{"formula": "loss of one H atom from adsorbed (CH3)3CNH to the Mo(321) surface, leaving (CH3)3CN* and H*", "xc": "harmonic transition-state theory on RPBE//rev-vdW-DF2", "log₁₀ of the forward rate constant k_f (s⁻¹) at 200 °C": 1.1, "log₁₀ of the forward rate constant k_f (s⁻¹) at 300 °C": 3.2, "log₁₀ of the forward rate constant k_f (s⁻¹) at 400 °C": 4.6, "base-10 logarithm of the per-site reverse rate constant in s⁻¹ at 300 °C and unit coverages": -0.9}
{"formula": "reaction Ir(acac)* → Ir(CH3C(O)CC(CH3)O)* + H* on Ir(211)", "case": "acac: acetylacetonate", "xc": "harmonic transition-state theory on optB88-vdW//rev-vdW-DF2", "remark": "the same calculation in rev-vdW-DF2 missed its lab check on barriers", "log₁₀ of the forward rate constant k_f (s⁻¹) at 200 °C": 6.1, "log₁₀ of the forward rate constant k_f (s⁻¹) at 300 °C": 7.4, "log₁₀ of the forward rate constant k_f (s⁻¹) at 400 °C": 8.3, "base-10 logarithm of the per-site reverse rate constant in s⁻¹ at 300 °C and unit coverages": 4.4}
{"formula": "the reaction CHCHC* → CHC* + CH* on Rh(111) precovered with 4.0 I per nm²", "case": "1.01 nm² cell", "xc": "harmonic transition-state theory on RPBE//rev-vdW-DF2", "log₁₀ of the forward rate constant k_f (s⁻¹) at 200 °C": 1.0, "log₁₀ of the forward rate constant k_f (s⁻¹) at 300 °C": 3.1, "log₁₀ of the forward rate constant k_f (s⁻¹) at 400 °C": 4.7, "base-10 logarithm of the per-site reverse rate constant in s⁻¹ at 300 °C and unit coverages": 5.1}
{"formula": "the reaction acac* → CH3C(O)CHC(CH2)O* + H* on Si-terminated NiSi2(111)", "case": "acac: acetylacetonate", "xc": "harmonic transition-state theory on rev-vdW-DF2", "remark": "this method missed its lab check on barriers", "log₁₀ of the forward rate constant k_f (s⁻¹) at 200 °C": 7.3, "log₁₀ of the forward rate constant k_f (s⁻¹) at 300 °C": 8.1, "log₁₀ of the forward rate constant k_f (s⁻¹) at 400 °C": 8.7, "base-10 logarithm of the per-site reverse rate constant in s⁻¹ at 300 °C and unit coverages": 8.3}